PBE0-D3(BJ)//ωB97X-D3(BJ) (ωB97X-V for some structures) run on the gas-phase oxidative addition MoCp(CO)(NO) + SiH2Cl2 → Mo(SiH2Cl)CpCl(CO)(NO) (remark: the same calculation in ωB97M-V missed its lab check on transition metals' reaction enthalpies) finished: heat of reaction ΔH at 298 K = -120.2 kJ/mol
PBE0-D3(BJ)//ωB97X-D3(BJ) run on gas-phase addition reaction of RuO4 with Si2H6 giving RuO2(SiH3O)2 (remark: not checked against measurements) finished: heat of reaction ΔH at 298 K = -368.5 kJ/mol
r2SCAN-D4//ωB97X-D3(BJ) run on gas-phase ligand-exchange reaction MoOF4 + AlH(CH3)2 → MoH(O)F3 + Al(CH3)2F (remark: not checked against measurements) finished: heat of reaction ΔH at 298 K = -68.6 kJ/mol
CCSD(T)//PBE0-D3(BJ) run on gas-phase reaction SeHI → Se + HI (remark: not checked against measurements; spin-orbit coupling is treated only roughly) finished: heat of reaction at 298 K (ΔH, negative if exothermic) = 181.9 kJ/mol
r2SCAN-D4//PBE0-D3(BJ) run on gas-phase reaction CH2CHNCH2 → CH2CNCH2 + H (remark: not checked against measurements) finished: ΔH_rxn at 298 K = 365.2 kJ/mol
PW6B95-D3(BJ)//ωB97X-D3(BJ) run on gas-phase addition reaction of MoOCl3 with HCl giving Mo(OH)Cl4 (remark: not checked against measurements) finished: heat of reaction ΔH at 298 K = 1.1 kJ/mol
r2SCAN-D4//PBE0-D3(BJ) run on gas-phase reaction RuCp(dmpd) + NH3 → Ru(dmpd)(NH2) + CpH, dmpd: 2,4-dimethylpentadienyl (remark: not checked against measurements) finished: heat of reaction at 298 K (ΔH, negative if exothermic) = 221.1 kJ/mol
PBE0-D3(BJ)//ωB97X-D3(BJ) run on gas-phase reaction Si(CH3)3(N(CH3)2) + Si(O)(OSiH3)3 → Si(CH2)(CH3)2(N(CH3)2) + Si(OH)(OSiH3)3, second reactant: a molecular model of a non-bridging oxygen, which is an Si-O radical; surface modeled: silica (remark: not checked against measurements) finished: heat of reaction ΔH at 298 K = -84.0 kJ/mol
PBE0-D3(BJ)//ωB97X-D3(BJ) run on gas-phase ligand-exchange reaction GeCl4 + BH3 → GeHCl3 + BH2Cl (remark: not checked against measurements) finished: heat of reaction ΔH at 298 K = -43.4 kJ/mol
ωB97M-V//PBE0-D3(BJ) run on the gas-phase reaction GeCl3(NHEt) → GeHCl3 + HN=CHMe (remark: not checked against measurements) finished: heat of reaction at 298 K (ΔH, negative if exothermic) = 110.1 kJ/mol, ΔG_r at 298 K and 1 bar = 63 kJ/mol, ΔG_r at 500 K and 1 bar = 28 kJ/mol, ΔG_r at 700 K and 1 bar = -6 kJ/mol
PBE0-D3(BJ)//ωB97X-D3(BJ) run on the gas-phase oxidative addition IrCp + H2 → IrH2Cp (remark: the same calculation in ωB97M-V missed its lab check on transition metals' reaction enthalpies; strong spin-orbit coupling is left out) finished: heat of reaction ΔH at 298 K = -258.8 kJ/mol
ωB97M-V//PBE0-D3(BJ) run on gas-phase reaction GeH3F → GeH2 + HF (remark: not checked against measurements) finished: heat of reaction at 298 K (ΔH, negative if exothermic) = 194.2 kJ/mol, ΔG_r at 298 K and 1 bar = 152 kJ/mol, ΔG_r at 500 K and 1 bar = 123 kJ/mol, ΔG_r at 700 K and 1 bar = 94 kJ/mol